First-principles data

| Formula | System | Method | Remark | Transition level below conduction band (+1/-1) [eV] | Transition level below conduction band (+1/-1, after any downhill hop at each charge) [eV] |
|---|---|---|---|---|---|
| single hydrogen atom at an oxygen vacancy site in amorphous In-Si-Zn oxide, cation ratio In:Si:Zn = 3:1:2 | mean across sites | HISS | a learned potential made the glass; not checked against measurements; some of its traps are shallow in r2SCAN, and may ionise in a larger cell; at some sites another trap is over 1 eV lower | -0.31 | -0.47 |